Simulation summary

Sr4As2N in I4/mmm; PET-OMat-S (machine-learned potential); elastic constant C44 22.57 GPa; polycrystalline Poisson's ratio ν (Hill average) 0.282; polycrystalline longitudinal sound velocity 4.114 km/s; transverse elastic wave velocity in the polycrystal 2.265 km/s; elastic Debye temperature θD 245.3 K
CaRh3Ga2 in P6/mmm; PET-OMAD-S (machine-learned potential); elastic constant C44 75.22 GPa; polycrystalline Poisson's ratio ν (Hill average) 0.294; polycrystalline longitudinal sound velocity 5.283 km/s; transverse elastic wave velocity in the polycrystal 2.855 km/s; elastic Debye temperature θD 370.7 K
Mg2PbSiBi4 in I-4; PET-OMat-S (machine-learned potential); elastic constant C44 13.71 GPa; polycrystalline Poisson's ratio ν (Hill average) 0.354; polycrystalline longitudinal sound velocity 2.648 km/s; transverse elastic wave velocity in the polycrystal 1.259 km/s; elastic Debye temperature θD 126.0 K
Hf3ZrTi2N6 in P4/mmm; PET-OMat-S (machine-learned potential); elastic constant C44 110.5 GPa; polycrystalline Poisson's ratio ν (Hill average) 0.267; polycrystalline longitudinal sound velocity 6.632 km/s; transverse elastic wave velocity in the polycrystal 3.739 km/s; elastic Debye temperature θD 554.0 K
GdTeF in P4/nmm; DFT (PBEsol); elastic constant C44 49.08 GPa; maximum spin magnetic moment on a single atom 6.875 Bohr magnetons; polycrystalline Poisson's ratio ν (Hill average) 0.272; polycrystalline longitudinal sound velocity 4.058 km/s; transverse elastic wave velocity in the polycrystal 2.271 km/s; elastic Debye temperature θD 275.1 K
Li2PbF6 in P-31m; SevenNet-l3i5 (machine-learned potential); elastic constant C44 33.39 GPa; polycrystalline Poisson's ratio ν (Hill average) 0.261; polycrystalline longitudinal sound velocity 4.072 km/s; transverse elastic wave velocity in the polycrystal 2.317 km/s; elastic Debye temperature θD 335.3 K
CuAlSn2O6 in R3; DFT (PBEsol); elastic constant C44 61.99 GPa; polycrystalline Poisson's ratio ν (Hill average) 0.311; polycrystalline longitudinal sound velocity 6.436 km/s; transverse elastic wave velocity in the polycrystal 3.370 km/s; elastic Debye temperature θD 506.0 K
LaCo2GeSi in I4mm; PET-OMat-S (machine-learned potential); elastic constant C44 86.17 GPa; polycrystalline Poisson's ratio ν (Hill average) 0.258; polycrystalline longitudinal sound velocity 5.169 km/s; transverse elastic wave velocity in the polycrystal 2.953 km/s; elastic Debye temperature θD 382.3 K
TiTaNb4N6 in P-6m2; PET-MAD-S 1.6 (machine-learned potential); elastic constant C44 173.1 GPa; polycrystalline Poisson's ratio ν (Hill average) 0.197; polycrystalline longitudinal sound velocity 7.392 km/s; transverse elastic wave velocity in the polycrystal 4.540 km/s; elastic Debye temperature θD 681.6 K
BaSrAuAs in F-43m; DFT (PBEsol); elastic constant C44 20.18 GPa; polycrystalline Poisson's ratio ν (Hill average) 0.267; polycrystalline longitudinal sound velocity 3.268 km/s; transverse elastic wave velocity in the polycrystal 1.843 km/s; elastic Debye temperature θD 199.9 K
V3GaO6 in R3; MACE-MPA-0 (machine-learned potential); elastic constant C44 61.22 GPa; polycrystalline Poisson's ratio ν (Hill average) 0.357; polycrystalline longitudinal sound velocity 7.377 km/s; transverse elastic wave velocity in the polycrystal 3.479 km/s; elastic Debye temperature θD 532.8 K
K3Ag3Sb2 in R-3m; PET-MAD-S 1.6 (machine-learned potential); elastic constant C44 11.37 GPa; polycrystalline Poisson's ratio ν (Hill average) 0.295; polycrystalline longitudinal sound velocity 2.655 km/s; transverse elastic wave velocity in the polycrystal 1.432 km/s; elastic Debye temperature θD 151.0 K
Ga5PAs2Sb2 in R3m; PET-MAD-S 1.6 (machine-learned potential); elastic constant C44 33.55 GPa; polycrystalline Poisson's ratio ν (Hill average) 0.243; Vickers hardness (empirical model) 5.563 GPa; polycrystalline longitudinal sound velocity 4.566 km/s; transverse elastic wave velocity in the polycrystal 2.661 km/s; elastic Debye temperature θD 301.9 K
HfRh2Zn in P4/mmm; PET-MAD-S 1.6 (machine-learned potential); elastic constant C44 89.70 GPa; polycrystalline Poisson's ratio ν (Hill average) 0.313; polycrystalline longitudinal sound velocity 4.910 km/s; transverse elastic wave velocity in the polycrystal 2.561 km/s; elastic Debye temperature θD 345.8 K
LaIrZn in P-6m2; hybrid DFT (HSE06); elastic constant C44 25.99 GPa
Zr2Si in I4/mcm; PET-OMAD-S (machine-learned potential); elastic constant C44 90.04 GPa; polycrystalline Poisson's ratio ν (Hill average) 0.235; polycrystalline longitudinal sound velocity 5.834 km/s; transverse elastic wave velocity in the polycrystal 3.434 km/s; elastic Debye temperature θD 425.8 K